Simulation summary

compound; system; method; remark; result
gaseous SnH2F; name: fluorodihydridotin; CCSD(T)//ωB97X-D3(BJ); not checked against measurements; "vertical ionization energy 9.01 eV; adiabatic ionization energy 8.05 eV; vertical electron affinity 1.79 eV; adiabatic electron affinity 2.38 eV; anion vertical detachment energy 2.82 eV"
gaseous ZnEt2(py); name: diethyl(pyridine)zinc; B2GP-PLYP-D3(BJ)//ωB97X-D3(BJ); not checked against measurements; "vertical ionization energy 7.68 eV; adiabatic ionization energy 6.80 eV; adiabatic electron affinity 0.34 eV; anion vertical detachment energy 0.62 eV"
gaseous CuF(NH2); name: amidofluorocopper; ωB97M-V//ωB97X-D3(BJ); not checked against measurements; vertical ionization energy 10.07 eV
gaseous SiF2(SH); name: difluoro(sulfanyl)silicon; ωB97M-V//ωB97X-D3(BJ); not checked against measurements; "vertical ionization energy 9.09 eV; adiabatic ionization energy 7.80 eV; vertical electron affinity 1.58 eV; adiabatic electron affinity 2.44 eV; anion vertical detachment energy 3.05 eV"
gaseous WO2(NEtMe)2; name: bis(ethylmethylamido)dioxotungsten; ωB97M-V//ωB97X-D3(BJ); not checked against measurements; "vertical ionization energy 8.32 eV; adiabatic ionization energy 8.05 eV; adiabatic electron affinity 0.62 eV; anion vertical detachment energy 1.66 eV"
gaseous ZnMe2(thf); name: dimethyl(tetrahydrofuran)zinc; PBE0-D3(BJ)//ωB97X-D3(BJ); not checked against measurements; "vertical ionization energy 8.55 eV; adiabatic ionization energy 7.52 eV"
gaseous ScCl2Br; name: bromodichloroscandium; PBE0-D3(BJ)//ωB97X-D3(BJ); not checked against measurements; "vertical ionization energy 10.74 eV; adiabatic ionization energy 10.30 eV; vertical electron affinity 1.69 eV; adiabatic electron affinity 1.92 eV; anion vertical detachment energy 2.20 eV"
gaseous CoF2Cl; name: chlorodifluorocobalt; PBE0-D3(BJ)//ωB97X-D3(BJ); not checked against measurements; "vertical ionization energy 12.07 eV; vertical electron affinity 3.53 eV; adiabatic electron affinity 3.89 eV"
gaseous BMe2(OSiH3); name: dimethyl(siloxy)borane; r2SCAN-D4//ωB97X-D3(BJ); not checked against measurements; "vertical ionization energy 9.81 eV; adiabatic ionization energy 9.12 eV"
gaseous CH2CHO; name: vinoxy radical; B2GP-PLYP-D3(BJ)//ωB97X-D3(BJ); not checked against measurements; "vertical ionization energy 10.24 eV; adiabatic ionization energy (the cation is rearranged) 9.08 eV; vertical electron affinity 1.64 eV; anion vertical detachment energy 1.96 eV"
gaseous Sb(OEt)2; name: diethoxoantimony; r2SCAN-D4//ωB97X-D3(BJ); not checked against measurements; "vertical ionization energy 7.33 eV; adiabatic ionization energy 6.75 eV; vertical electron affinity 0.78 eV; adiabatic electron affinity 1.15 eV; anion vertical detachment energy 1.27 eV"
gaseous OsMe2; name: dimethylosmium; PBE0-D3(BJ)//ωB97X-D3(BJ); not checked against measurements; "vertical ionization energy 7.39 eV; adiabatic ionization energy 7.38 eV; vertical electron affinity 0.67 eV; adiabatic electron affinity 0.97 eV; anion vertical detachment energy 1.91 eV"